Calculated properties

NiCuC4N4 in Cmcm
functional: rVV10
max. atomic spin moment m$_s$: 0.650 Bohr magnetons

Ta$_3$Mo in P4/mmm, no. 123
functional: EAM (force field)
average volume per atom: 17.3 Å³/atom

ScGaO$_3$ in R$\bar{3}$c, no. 167
functional: HSE
calculated VBM–CBM gap: 5.67 eV

MgZn$_5$Se$_6$ in Cm, no. 8
functional: GGA-PBEsol
calculated VBM–CBM gap: 1.37 eV

Ca$_2$AlTaO$_6$ in Fm$\bar{3}$m, no. 225
functional: SevenNet-0+D3(BJ) (machine-learned potential)
formation energy per atom: -3.16 eV/atom

ZnCrO$_3$ in R$\bar{3}$, no. 148
functional: r²SCAN
net spin moment: 0.40 Bohr magnetons per atom

ScZrZn$_6$ in P$\bar{6}$m2, no. 187, in the YZrZn$_6$ lattice
functional: r²SCAN
density of states within about 0.2 eV of the Fermi energy: 0.438 states/eV per atom

SrZnCdF$_6$ in P312, no. 149
functional: GGA-PBEsol
bulk modulus K: 67 GPa

BaPb$_2$MgO in P4/mmm, no. 123
functional: MACE-MPA-0 (machine-learned potential)
elastic stiffness c44: 17.27 GPa
isotropic Poisson ratio (VRH): 0.308
isotropic aggregate V$_P$: 3.189 km s⁻¹
transverse wave speed c$_T$ in a polycrystalline solid: 1.680 km s⁻¹
θ$_D$^el: 184.8 K

TaW$_2$Cr in Imm2, no. 44
functional: r²SCAN
average volume per atom: 15.3 Å³/atom

Mg$_2$LaCu$_2$ in I4/mmm, no. 139, in the Mg$_2$LaPt$_2$ lattice
functional: r²SCAN
phonon contribution to the basal-plane electrical resistivity at 300 K: 15.86 μΩ cm
phonon-limited resistivity along the c axis at 300 K: 17.37 μΩ cm
total EPC strength λ: 0.415
300 K electron mean free path: 6.993 nm

SrAu$_2$ZnSn in I$\bar{4}$m2, no. 119
functional: GGA-PBEsol
bulk modulus K: 73 GPa